DFT (r2SCAN) run on monoclinic MgCa2Ge2 (C2/m) finished: magnetic moment per atom = 0.00 μB/atom
r²SCAN+rVV10 run on rhombohedral dipotassium magnesium dicarbonate (K2Mg(CO3)2) (R-3m) finished: heat of formation = -2.11 eV atom⁻¹
r²SCAN+rVV10 run on gamma-titanium monoaluminide finished: bulk modulus B = 117 GPa; vs observed: TiAl (γ, P4/mmm): bulk modulus = 110 GPa (298 K)
r²SCAN+rVV10 run on orthorhombic VYB4 (Pbam), (010)-oriented surface finished: work function Φ = 4.26 eV
DFT (r2SCAN) run on hexagonal NiZr5Sb3 (P63/mcm), (11-20)-oriented surface, nonmagnetic calculation finished: γ_surf = 1.40 J m⁻²
r²SCAN, against HSE06's band edges run on TeSO4 (Cc), N on O's site finished: deepest defect level measured from the nearest band edge = 1.54 eV, acceptor ionization energy = 1.54 eV, defect capture barrier Eb (classical) = 0.36 eV, acceptor-related photoluminescence band maximum ħω_max = 1.36 eV
DFT (r2SCAN) run on Pb15Zr16WO48 (P1) finished: heat of formation = -2.66 eV atom⁻¹
r²SCAN+U run on Fe4Ti2O9 (P1) finished: modulus of elasticity in shear = 72 GPa, modulus of elasticity in tension = 191 GPa
DFT (r2SCAN) run on orthorhombic Na3La2B3O9 (Amm2) finished: mean atomic volume = 12.5 Å^3/atom
r²SCAN+rVV10 run on tetragonal ZrHf4N4 (I4/m) finished: elongation of the equilibrium crystal shape = 1, flatness of the Wulff construction = 1.007, percentage area of the main crystallographic form in the equilibrium habit = 61 %, mean surface energy of the equilibrium morphology = 2.04 J m⁻², energy of formation of a 5 nm nanocrystal = -1.566 eV atom⁻¹, sphericity of the Wulff shape = 0.84
DFT (r2SCAN) run on tetragonal InZn2AgTe4 (I-4), (102)-oriented surface (remark: may be polar) finished: γ_surf = 0.39 J m⁻²
DFT (r2SCAN) run on rock-salt dysprosium monoantimonide finished: modulus of elasticity in shear = 42 GPa, modulus of elasticity in tension = 103 GPa